First-principles data

crystal	case	method	remark	core-level Ga 2p3/2 binding energy (from the vacuum level of the adsorbate-free surface, calibrated to one measured line) [eV]
bare (010)-oriented β-Ga<sub>2</sub>O<sub>3</sub> surface	surface Ga atom (bonded to 5 O; 1.7 Å below the adsorbate-free surface's top heavy atom) beside reacted SiF4 (split into F3Si (on Ga and O) and F (on Ga)), coverage 0.73 × 10¹⁴ cm⁻²	PBEsol ΔSCF on r²SCAN+rVV10 geometries	its lab check passed, but had no case like this; the surface is metastable, as it has a lower form; its calibration, in a metal, may not carry over; other products may be lower	1123.61
bare In0.5Ga0.5As(110)	surface Ga atom (bonded to 3 As, and to As of the adsorbate; 0.6 Å below the adsorbate-free surface's top heavy atom) beside intact adsorbed AsH3, coverage 0.69 per nm²	PBEsol ΔSCF on r²SCAN+rVV10 geometries	its lab check passed, but had no case like this; the alloy is an ordered stand-in; its calibration, in a metal, may not carry over	1121.74
bare (10-10) face of GaN	surface Ga atom (bonded to H and 3 N; 0.1 Å above the adsorbate-free surface's top heavy atom) beside reacted SiH3(NiPr2) (split into C6H16NSi (on Ga and N) and H (on Ga)), coverage 1.01 × 10¹⁴ cm⁻²	r²SCAN ΔSCF on r²SCAN+rVV10 geometries	its lab check passed, but had no case like this; its calibration, in a metal, may not carry over; other products may be lower	1122.04